compound & functional & remark & forward activation barrier from the adsorbed reactant [eV] \\
\hline
decomposition of surface-bound AlHCl to surface-bound AlH and chlorine adatom on Mo(110) & RPBE//rev-vdW-DF2 & further bonds break past the saddle & 0.67 \\